Calculated properties

- trigonal hafnium ditelluride (space group #164), -4.5% strain along [1-100], no Poisson relaxation: PBE+D3(BJ) mean nearest-neighbor separation 2.833 Å, min. Hf–1NN distance 2.833 Å, longest Hf bond length in the first coordination shell 2.862 Å